We ran DFT (r2SCAN) on a (10-10) film of IrPt2 (about 12 Å thick ({211} on the underlying cubic axes), with Pd for the outermost Pt) and found that its density of states N(E) averaged over approximately E_F ± 0.2 eV is 1.418 states/eV per atom.
When corundum-type V2O3 [R-3c] is calculated with r2SCAN+D3(BJ)-ATM, the density of states N(E) averaged over approximately E_F ± 0.2 eV is 0.499 states/eV per atom, the spin polarization around the Fermi energy is 100 % and the highest spin moment of any atom is 1.660 μB. Measurements on V2O3 (R-3c) find an ordered moment of 1.2 μB (for V).
We ran r2SCAN+SOC on the (101) surface of MgZr [P4/nmm] (8.7 Å film) and found that its density of states N(E) averaged over approximately E_F ± 0.2 eV is 0.957 states/eV per atom.
When the (010) SrPtIn surface [Pnma, #62] (film 4.5 angstroms in thickness) is calculated with DFT (PBEsol) (remark: doubtful), the density of states N(E) averaged over approximately E_F ± 0.2 eV is 0.372 states/eV per atom.
When the (100) Fe3Al4 surface [I4/mmm, #139] (film 4.5 angstroms in thickness) is calculated with DFT (PBEsol), the density of states N(E) averaged over approximately E_F ± 0.2 eV is 0.891 states/eV per atom, the spin polarization around the Fermi energy is -38.61 % and the highest spin moment of any atom is 2.568 μB.
When the (100) Pd2CuIn surface [I4/mmm, #139] (film 6.1 angstroms in thickness) is calculated with vdW-DF3-opt1, the density of states N(E) averaged over approximately E_F ± 0.2 eV is 0.368 states/eV per atom.
When Nb6FeAs2 [P-62m, #189] is calculated with optB88-vdW, the density of states N(E) averaged over approximately E_F ± 0.2 eV is 0.767 states/eV per atom.
When the (001) MgScNi surface [Cmcm, #63] (film 7.5 angstroms in thickness) is calculated with hybrid DFT (HSE06), the density of states N(E) averaged over approximately E_F ± 0.2 eV is 0.690 states/eV per atom.
When MgSc2Sn2 [P4/mbm, #127] is calculated with v2-sregTM, the density of states N(E) averaged over approximately E_F ± 0.2 eV is 0.413 states/eV per atom.
We ran HSE12s on the (001) Ni8SnAs2 surface [P-1, #2] (film 6.0 angstroms in thickness) and found that its density of states N(E) averaged over approximately E_F ± 0.2 eV is 0.495 states/eV per atom.
We ran DFT (PBEsol) on the (100) CaIn2Ir4Ge4 surface [I-42m, #121] (film 10.3 angstroms in thickness) and found that its density of states N(E) averaged over approximately E_F ± 0.2 eV is 0.488 states/eV per atom.
We ran DFT (r2SCAN) on the (10-10) surface of ScRuIn [P-62m] (4.4 Å film) and found that its density of states N(E) averaged over approximately E_F ± 0.2 eV is 0.629 states/eV per atom.
We ran DFT (r2SCAN) on the (100) LaRuGe surface [P4/nmm, #129] (film 8.6 angstroms in thickness) and found that its density of states N(E) averaged over approximately E_F ± 0.2 eV is 0.559 states/eV per atom.
When Ti3Ru [Cmcm] is calculated with OFR2, the density of states N(E) averaged over approximately E_F ± 0.2 eV is 0.949 states/eV per atom.
We ran DFT (r2SCAN) on NpAsTe [P4/nmm, #129] and found that its density of states N(E) averaged over approximately E_F ± 0.2 eV is 1.398 states/eV per atom, its spin polarization around the Fermi energy is 88.95 % and its highest spin moment of any atom is 3.477 μB.
When the (100) Pt2CuZn surface [I4/mmm, #139] (film 7.9 angstroms in thickness) is calculated with hybrid DFT (HSE06), the density of states N(E) averaged over approximately E_F ± 0.2 eV is 0.358 states/eV per atom.
We ran DFT (r2SCAN) on the (010) surface of Cd4SSe3 [C2/m] (5.9 Å film) and found that its density of states N(E) averaged over approximately E_F ± 0.2 eV is 0.299 states/eV per atom.
We ran HISS+SOC on TiPtAu [I4mm, #107] and found that its density of states N(E) averaged over approximately E_F ± 0.2 eV is 0.277 states/eV per atom and its ⟨v_F⟩ is 5.908 10⁵ m/s.
When the (100) PtNi3 surface [I4/mmm, #139] (film 7.2 angstroms in thickness) is calculated with r2SCAN+rVV10, the density of states N(E) averaged over approximately E_F ± 0.2 eV is 1.153 states/eV per atom, the spin polarization around the Fermi energy is -74.21 % and the highest spin moment of any atom is 1.028 μB.
We ran hybrid DFT (HSE06) on Sc2MnRh3 [P-3m1, #164] and found that its density of states N(E) averaged over approximately E_F ± 0.2 eV is 0.225 states/eV per atom, its spin polarization around the Fermi energy is -11.63 % and its highest spin moment of any atom is 4.287 μB.
We ran DFT (r2SCAN) on the (001) Fe2Ir surface [Cmcm, #63] (film 4.0 angstroms in thickness) (remark: not the ground state) and found that its density of states N(E) averaged over approximately E_F ± 0.2 eV is 0.976 states/eV per atom, its spin polarization around the Fermi energy is -22.55 % and its highest spin moment of any atom is 3.053 μB.
When a (001)-cut slab of Ti2Rh3 (approximately 8 Å thick, with Ir on the outermost Rh sites) is calculated with HISS, the density of states N(E) averaged over approximately E_F ± 0.2 eV is 0.802 states/eV per atom.
When the (101) Mg2Au3Bi surface [P4/mmm, #123] (film 6.3 angstroms in thickness) is calculated with DFT (PBEsol) (remark: doubtful), the density of states N(E) averaged over approximately E_F ± 0.2 eV is 0.406 states/eV per atom.
When the (001) Sc2SiSe surface [Cmcm, #63] (film 7.4 angstroms in thickness) is calculated with mBEEF (remark: doubtful: the average over energy may be far from the value at the Fermi level itself, and can even change the other way), the density of states N(E) averaged over approximately E_F ± 0.2 eV is 0.676 states/eV per atom.
When the (110) TiV4Pt5 surface [P4/mmm, #123] (film 5.7 angstroms in thickness) is calculated with DFT (PBEsol), the density of states N(E) averaged over approximately E_F ± 0.2 eV is 1.126 states/eV per atom, the spin polarization around the Fermi energy is 1.08 % and the highest spin moment of any atom is 0.554 μB.
We ran DFT (r2SCAN) on the (100) Nb8Ni surface [I4/mmm, #139] (film 9.6 angstroms in thickness) and found that its density of states N(E) averaged over approximately E_F ± 0.2 eV is 1.120 states/eV per atom.
When alpha-tungsten diphosphide is calculated with DFT (PBEsol), the density of states N(E) averaged over approximately E_F ± 0.2 eV is 0.275 states/eV per atom.
When the (110) Sr5AgZn4 surface [P4/mmm, #123] (film 10.7 angstroms in thickness) is calculated with DFT (PBEsol) (remark: doubtful), the density of states N(E) averaged over approximately E_F ± 0.2 eV is 0.876 states/eV per atom.
We ran r2SCAN+SOC on Mg2Y3Au3Zn [Amm2, #38] and found that its density of states N(E) averaged over approximately E_F ± 0.2 eV is 0.650 states/eV per atom.
When the (100) HfCo2B2 surface [I4/mmm, #139] (film 5.1 angstroms in thickness) is calculated with DFT (r2SCAN), the density of states N(E) averaged over approximately E_F ± 0.2 eV is 0.627 states/eV per atom.
We ran DFT (PBEsol) on the (100) surface of BaPd2Ag4 [I4/mmm] (7.0 Å film) and found that its density of states N(E) averaged over approximately E_F ± 0.2 eV is 0.246 states/eV per atom.
When the (100) La3AuAg3 surface [Imm2, #44] (film 9.3 angstroms in thickness) is calculated with vdW-DF-cx, the density of states N(E) averaged over approximately E_F ± 0.2 eV is 0.875 states/eV per atom.